- MnP-type NiSi (Pnma): LAK (remark: doubtful: it includes the strain energy of another functional's geometry) formation energy per atom -0.32 eV/atom; vs observed: formation enthalpy -20.5 kcal/mol (298 K, listed as formation energy)
- InGa3Se4 (P3m1): r2SCAN+D3(BJ) formation energy per atom -0.66 eV/atom
- RbKNb2O6 (#38): MACE-MPA-0 (machine-learned potential) formation energy per atom -2.56 eV/atom
- CaCl2, sheet: DFT (r2SCAN) formation energy per atom -2.69 eV/atom
- SbNb2PO10 (#6): DFT (r2SCAN) formation energy per atom -2.17 eV/atom
- In2Al2P3As (#6): DFT (PBE) (remark: doubtful: it includes the strain energy of another functional's geometry) formation energy per atom -0.38 eV/atom
- TaNbMo2C2 (#156), P3m1 order with 30% unlike pairs: PET-OMat-S (machine-learned potential) formation energy per atom -0.37 eV/atom
- Na3YCl6 (Fm-3m): PET-OMat-S (machine-learned potential) formation energy per atom -2.04 eV/atom
- ordered GaSe0.75S0.25 (#156): PET-OMat-S+D3(BJ) (machine-learned potential) formation energy per atom -0.59 eV/atom
- InGaAl8As10 (#8): DFT (PBEsol) (remark: doubtful: it includes the strain energy of another functional's geometry) formation energy per atom -0.38 eV/atom
- HfVSi2 (#166): DFT (PBEsol) formation energy per atom -0.41 eV/atom
- Sc2Ge2Se5 (#164): rev-vdW-DF2 formation energy per atom -1.03 eV/atom
- tungsten semicarbide (W2C) (#58): revTPSS formation energy per atom -0.09 eV/atom; vs observed: W2C (β): formation enthalpy -26 kJ/mol, or -0.0898 eV/atom (single crystal)
- Cd2Sn4S3Se3 (#10): DFT (PBE) (remark: doubtful: it includes the strain energy of another functional's geometry) formation energy per atom -0.40 eV/atom
- GeBi3SbS7 (#156): BLYP (remark: doubtful: it includes the strain energy of another functional's geometry) formation energy per atom -0.24 eV/atom
- Cu4SbAs (P4mm): PBE+D3(BJ) (remark: doubtful: it includes the strain energy of another functional's geometry) formation energy per atom 0.04 eV/atom
- YSc4AlN6 (#99): DFT (PBE) (remark: doubtful: it includes the strain energy of another functional's geometry) formation energy per atom -1.63 eV/atom
- AgNaSe (#62): DFT (PBEsol) (remark: doubtful: it includes the strain energy of another functional's geometry) formation energy per atom -0.58 eV/atom
- HfCO4 (#9): rSCAN (remark: doubtful: it includes the strain energy of another functional's geometry) formation energy per atom -2.35 eV/atom
- titanium orthosilicate (TiSiO4) (#5): optB88-vdW (remark: doubtful: it includes the strain energy of another functional's geometry) formation energy per atom -3.06 eV/atom
- ordered PbS0.375Se0.625 (#25): MACE-MPA-0 (machine-learned potential) formation energy per atom -0.56 eV/atom
- CsLiMoSe4 (#216): RPBE formation energy per atom -0.78 eV/atom
- Mo2TiS6 (#12): PET-OMat-S (machine-learned potential) (remark: doubtful: it includes the strain energy of another functional's geometry) formation energy per atom -0.87 eV/atom
- PbSnSSe (#25): DFT (PBE) formation energy per atom -0.48 eV/atom